Within r2SCAN+U, the (0001) surface of ilmenite-type NiMnO<sub>3</sub> (R-3) (terminated by Ni over 3 O) is found to have a magnetization integrated within the sphere around each topmost Ni atom of 1.56 μB and a magnetization integrated within the sphere around each topmost Mn atom of 2.56 μB.
The (100) surface of Y5Al (P4/mmm) (ending in half a plane of Y2Al over 3 Y) was studied in DFT (r2SCAN), where its magnetization integrated within the sphere around each topmost Y atom equals 0.03 μB.
Within r2SCAN+U, the (0001) surface of Al1 Cr1 F6 (R-3) (terminated by half a plane of Cr over 3 F) is found to have a magnetization integrated within the sphere around each topmost Cr atom of 2.25 μB.
The (11-20) surface of gamma2-Cr<sub>5</sub>Al<sub>8</sub> (terminated by Al over Cr<sub>2</sub>Al<sub>3</sub>) was studied in DFT (r2SCAN), where its magnetization integrated within the sphere around each topmost Cr atom equals 3.25 μB.
The (110) surface of Rh1 Sb2 Ti5 (I4/mcm) (terminated by half a plane of Ti<sub>2</sub>Sb<sub>2</sub> over 2 Ti) was studied in DFT (r2SCAN), where its magnetization integrated within the sphere around each topmost Ti atom equals 0.33 μB.
The (100) surface of ZrCr5P3 (P21/m) (ending in Cr over P) was studied in DFT (r2SCAN), where its magnetization integrated within the sphere around each topmost Cr atom equals 3.46 μB.
Within DFT (r2SCAN), the (10-14) surface of Cr1 N2 Sc1 (R-3m) (terminated by Cr1 N2 Sc1 over Cr1 N2 Sc1) is found to have a magnetization integrated within the sphere around each topmost Cr atom of 2.24 μB.
Within DFT (r2SCAN), the (010) surface of SrV3O9 (C2221) (ending in 2 O over 2 V) is found to have a magnetization integrated within the sphere around each topmost O atom of 0.16 μB.
Within r2SCAN+rVV10, the (0001) surface of Zn2GaCr3Te8 (R-3m) (ending in half a plane of Ga over Zn) is found to have a magnetization integrated within the sphere around each topmost Cr atom of 3.13 μB.
Within DFT (r2SCAN), the (0001) surface of pentavanadium trisilicide (V<sub>5</sub>Si<sub>3</sub>) (P6<sub>3</sub>/mcm) (terminated by half a plane of V over V<sub>3</sub>Si<sub>3</sub>) is found to have a magnetization integrated within the sphere around each topmost V atom of 1.55 μB.
The (110) surface of MgTaCoIr (F-43m) (ending in MgTaCoIr over MgTaCoIr) was studied in DFT (r2SCAN), where its magnetization integrated within the sphere around each topmost Co atom equals 1.57 μB.
The (210) surface of cubic perovskite potassium trifluoromanganate (terminated by half a plane of KF over MnF<sub>2</sub>) was studied in r2SCAN+U, where its magnetization integrated within the sphere around each topmost Mn atom equals 4.00 μB.
The (101) surface of K2MnF4 (I4/mmm) (ending in half a plane of F over K) was studied in r2SCAN+U, where its magnetization integrated within the sphere around each topmost Mn atom equals 4.13 μB.
Within r2SCAN+rVV10, the (0001) surface of Au1 Eu1 Sb1 (P6<sub>3</sub>/mmc) (terminated by half a plane of Eu over AuSb) is found to have a magnetization integrated within the sphere around each topmost Eu atom of 6.93 μB.
Within DFT (r2SCAN), the (0001) surface of Gd2Tl (P63/mmc) (ending in half a plane of Gd over GdTl) is found to have a magnetization integrated within the sphere around each topmost Gd atom of 7.64 μB.
Within DFT (r2SCAN), the (110) surface of gadolinium orthovanadate (GdVO<sub>4</sub>) (I4<sub>1</sub>/a) (terminated by half a plane of O over half a plane of O and GdV) is found to have a magnetization integrated within the sphere around each topmost Gd atom of 6.83 μB.
The (010) surface of Ba3 O7 Pt2 (Cc) (terminated by 3 O over Ba<sub>3</sub>Pt<sub>3</sub>O<sub>2</sub>) was studied in DFT (r2SCAN), where its magnetization integrated within the sphere around each topmost Pt atom equals 0.08 μB.
The (103) surface of K2Mn(SO4)2·2H2O (P-1) (ending in O4H over OH) was studied in r2SCAN+U, where its magnetization integrated within the sphere around each topmost Mn atom equals 4.17 μB.
Within r2SCAN+U, the (001) surface of Ni2Si(P2O7)2 (C2/c) (ending in O over O and P) is found to have a magnetization integrated within the sphere around each topmost Ni atom of 1.69 μB.
The (110) surface of vanadium tetraphosphide (VP<sub>4</sub>) (C2/c) (terminated by half a plane of P over P) was studied in DFT (r2SCAN), where its magnetization integrated within the sphere around each topmost V atom equals 1.34 μB.
The (111) surface of Mn1 Ru1 (Pm-3m) (terminated by half a plane of Ru over Mn) was studied in DFT (r2SCAN), where its magnetization integrated within the sphere around each topmost Mn atom equals 3.94 μB.
The (010) surface of double perovskite Ca<sub>2</sub>InOsO<sub>6</sub> (terminated by O over O) was studied in DFT (r2SCAN), where its magnetization integrated within the sphere around each topmost Os atom equals 0.59 μB.
The (010) surface of iron orthovanadate (FeVO<sub>4</sub>) (Cmcm) (terminated by half a plane of Fe over 2 O) was studied in r2SCAN+U, where its magnetization integrated within the sphere around each topmost Fe atom equals 3.69 μB.
The (110) surface of YbNi4Cd (F-43m) (ending in half a plane of Ni over YbNi2Cd) was studied in DFT (r2SCAN), where its magnetization integrated within the sphere around each topmost Yb atom equals 0.38 μB.
The (101) surface of KMnF<sub>4</sub>·H<sub>2</sub>O (C2/c) (terminated by K over FH) was studied in r2SCAN+U, where its magnetization integrated within the sphere around each topmost Mn atom equals 3.23 μB.
The (110) surface of Al8 Cu4 U1 (I4/mmm) (terminated by half a plane of Cu over 2 Al) was studied in DFT (r2SCAN), where its magnetization integrated within the sphere around each topmost U atom equals 2.45 μB.
The (001) surface of Cr1 La1 S3 (Pnma) (terminated by S over La) was studied in DFT (r2SCAN), where its magnetization integrated within the sphere around each topmost Cr atom equals 2.75 μB.
Within DFT (r2SCAN), the (10-1) surface of Se3 V2 (P2<sub>1</sub>/m) (terminated by Se over Se and VSe) is found to have a magnetization integrated within the sphere around each topmost V atom of 1.60 μB.
The (10-14) surface of Cr1 H6 O6 Rb3 (R-3c) (terminated by H over Rb<sub>0.5</sub>OH<sub>2</sub> (out of RbO<sub>2</sub>H<sub>2</sub>), Rb<sub>0.5</sub>O (out of RbO<sub>2</sub>H<sub>2</sub>), O and RbCr) was studied in r2SCAN+U, where its magnetization integrated within the sphere around each topmost Cr atom equals 2.46 μB.
The (110) surface of half-Heusler copper manganese antimonide (terminated by MnCuSb over MnCuSb) was studied in DFT (r2SCAN), where its magnetization integrated within the sphere around each topmost Mn atom equals 4.27 μB.
Within DFT (r2SCAN), the (101) surface of Co1 Pt4 (I4/mmm) (terminated by half a plane of Co over Pt) is found to have a magnetization integrated within the sphere around each topmost Co atom of 2.24 μB and a magnetization integrated within the sphere around each topmost Pt atom of 0.14 μB.
The (10-10) surface of La3AlVS7 (P63) (ending in S over S and La) was studied in DFT (r2SCAN), where its magnetization integrated within the sphere around each topmost V atom equals 2.18 μB.